DFT results

r2SCAN predicts that the Si–vacancy complex (SiHf–VO) in monoclinic hafnium oxide (charge +2, at a 3-fold site of O and a 4-fold site of O, C1 symmetry, local vibrational mode: the highest of 2) (remark: its lab check passed, but had no case like this; may lie within the host's longitudinal optical band) has a harmonic vibrational frequency shift on substituting ³⁰Si for the defect's ²⁸Si of -4.8 cm-1.
r2SCAN predicts that the Ti–N complex (Ti_Si–Nᵢ) in 4H-silicon carbide (space group P6₃mc) (4H polytype, charge -1, Cs symmetry, local vibrational mode: the 3rd highest of 4, mostly of atoms other than the defect's N) has a ¹²C→¹³C isotope shift of the harmonic frequency for one C atom 1.38 Å from the defect's N of -29.5 cm-1.
r2SCAN gives the vacancy–F complex (V_Si–Fᵢ) in diamond cubic silicon (charge -1, Cs symmetry, local vibrational mode: the only one, mainly a stretch of Si-F) (remark: the ground state's spin is unsure) an isotopic shift Δν in the harmonic approximation (³⁰Si relative to ²⁸Si at a site 1.62 Å from the F of the defect) of -10.9 cm-1.
r2SCAN gives the C–Cu complex (C_Si–Cuᵢ) in α-quartz silica (charge +2, C1 symmetry, local vibrational mode: the 2nd highest of 2) (remark: its lab check passed, but had no case like this) a harmonic isotope shift ν(¹³C) − ν(¹²C) for substitution of the defect C atom of -36.9 cm-1.
r2SCAN predicts that B on Si's site next to interstitial H in beta-Si3N4 (space group P63/m) (charge 0, C1 symmetry, local vibrational mode: the 2nd highest of 4, a bend or wag of H across its bond to N) has a Δω_harm (¹¹B→¹⁰B at defect B) of 4.2 cm-1 and a Δω_harm (¹⁴N → ¹⁵N at an N site 1.01 Å from the defect H) of -7.5 cm-1.
r2SCAN gives Fe on Ga's site next to Si on Ga's site in wurtzite GaN (space group P63mc) (charge +1, C1 symmetry, local vibrational mode: the 6th highest of 7, in a phonon gap) (remark: its lab check passed, but had no case like this) a harmonic vibrational frequency shift on substituting ³⁰Si for the defect's ²⁸Si of -5.7 cm-1.
r2SCAN gives the C–Si complex (CO–SiAl) in α-alumina (space group R-3c) (charge -1, C1 symmetry, local vibrational mode: the 2nd highest of 2) (remark: its lab check passed, but had no case like this) a harmonic vibrational frequency shift on substituting ³⁰Si for the defect's ²⁸Si of -0.8 cm-1 and a harmonic isotope shift ν(¹³C) − ν(¹²C) for substitution of the defect C atom of -27.5 cm-1.